compound  system  functional  remark  result
underdense amorphous InGaZnO$_4$ of density 5.24 g/cm³  In atom (bonded to 4 O; to 5 O without the defect; 2.39 Å from the defect) at an O vacancy (charge +2; the missing O was bonded to 2 In and 2 Zn; nearest metals In at 2.4 Å, Zn at 2.4 Å, Zn at 2.5 Å, In at 2.7 Å and Ga at 3.4 Å)  LAK on r2SCAN geometries  such values missed their lab check, which had only other elements; a learned potential made the glass  ¹¹⁵In C_Q -250 MHz
amorphous form of In$_2$O$_3$  In atom (bonded to 5 O at 2.06 to 2.21 Å), defect-free, quenched sample 3  r2SCAN with semicore states  such values missed their lab check, which had only other elements; a learned potential made the glass  ¹¹⁵In C_Q -237 MHz
amorphous oxide with a metal composition of In:Ga:Zn = 5:1:3  In atom (bonded to 6 O; 3.36 Å from the defect) at interstitial H (charge -1; as H on metal; nearest metals In at 1.8 Å, In at 2.1 Å, Zn at 2.3 Å, In at 3.2 Å and In at 3.3 Å)  LAK on r2SCAN geometries  such values missed their lab check, which had only other elements; a learned potential made the glass; usually not the lowest form at this charge; includes a lasting rearrangement of the glass  ¹¹⁵In C_Q 277 MHz
amorphous In-Ga-Zn oxide (In:Ga:Zn = 2:1:1)  In atom (bonded to 5 O; 2.15 Å from the defect) at an O vacancy holding one H (charge -1; as H on metal; the missing O was bonded to 1 In, 1 Ga and 1 Zn; nearest metals In at 2.2 Å, In at 2.6 Å, Ga at 3.3 Å, Zn at 3.6 Å and Ga at 3.8 Å)  DFT (r2SCAN)  such values missed their lab check, which had only other elements; a learned potential made the glass; it may ionize in a larger cell; metals trap two of the electrons, and in HSE06 such forms are almost never as stable as charge +1; includes a lasting rearrangement of the glass  ¹¹⁵In C_Q 306 MHz; quadrupolar asymmetry parameter η$_Q$ 0.68